Computed values

* Cd3Mg3Se5Te (P3m1, no. 156): PBEsol effective mass of electrons 0.11 m₀
* Co2P2SeS (P21): PBEsol+U effective mass of electrons 2.55 m₀
* Sr2AuP (Fm-3m): LDA (VWN) effective mass of electrons 0.14 m₀
* Mg5S2Se2Te2Zn (P1, no. 1): PBEsol effective mass of electrons 0.19 m₀
* GaPS2Se2 (C2, no. 5): r2SCAN effective mass of electrons 0.80 m₀
* AlAuSSe (P2, no. 3): PBEsol effective mass of electrons 0.31 m₀
* ordered Rb0.5Cs0.5Au2P (I-4m2, no. 119): LDA (remark: doubtful) effective mass of electrons 0.10 m₀
* BaNa2O4Sn (I-42m, no. 121): LDA effective mass of electrons 0.37 m₀
* ordered Li3Sb0.5As0.5 (P4/nmm, no. 129), 2/2 superlattice: r2SCAN effective mass of electrons 0.39 m₀
* AsBiFr4Sb4 (Fmm2, no. 42): HSE06 effective mass of electrons 1.45 m₀
* BeS4TeZn4 (R3m, no. 160): HSE06 effective mass of electrons 0.21 m₀
* La3S3Se2TeTl3 (Cm, no. 8): r2SCAN effective mass of electrons 0.93 m₀
* ordered Ga0.5Al0.5P0.25Sb0.25As0.5 (Fmm2, no. 42): LDA effective mass of electrons 0.13 m₀
* AlNaSTe (I2_12_12_1, no. 24): TASK effective mass of electrons 0.43 m₀
* Cl4InK2Tl (P2/m, no. 10): TASK (remark: doubtful) effective mass of electrons 1.16 m₀
* MgMn3SeTe3 (C2, no. 5): r2SCAN effective mass of electrons 0.99 m₀
* AgAs2CuGa4S4 (C222, no. 21): r2SCAN effective mass of electrons 0.10 m₀
* AuReO4 (I-4): r2SCAN (remark: doubtful: it relaxed to a cell whose proportions differ from the given one's by over 8%) effective mass of electrons 1.36 m₀
* ordered Hf0.5Ti0.5S2 (C2/c, no. 15): rVV10 (remark: doubtful) effective mass of electrons 0.67 m₀
* caesium hexafluorotantalate (Fm-3m, no. 225): SCAN (remark: doubtful) effective mass of electrons 8.01 m₀
* Tl2MoO2S2 (C2/c): r2SCAN effective mass of electrons 1.66 m₀
* ordered In0.625Al0.375Sb (R3m, no. 160): r2SCAN effective mass of electrons 0.04 m₀
* lithium zinc arsenide (R-3m, no. 166): rVV10 effective mass of electrons 0.05 m₀
* ordered YAl0.5Ga0.5O3 (P2_1/c, no. 14): HISS effective mass of electrons 0.52 m₀
* BGa5InN7 (R3m, no. 160): r2SCAN effective mass of electrons 0.18 m₀
* BaMg3S4 (P6_3/mmc, no. 194): BEEF-vdW effective mass of electrons 1.08 m₀
* InSSb3Se3Te2 (Cm, no. 8): r2SCAN+D3(BJ) effective mass of electrons 0.27 m₀
* Cd3SSeTe (Cm, no. 8): PBEsol effective mass of electrons 0.06 m₀
* BiCsF6Na2 (R3, no. 146): r2SCAN+rVV10 effective mass of electrons 0.83 m₀
* AsTeBr (P63mc): PBEsol+D3(BJ) (remark: doubtful) effective mass of electrons 0.26 m₀
* AgBrHI (Pm, no. 6): r2SCAN effective mass of electrons 0.40 m₀
* Ge2PbTe3 (Cm, no. 8): r2SCAN effective mass of electrons 0.21 m₀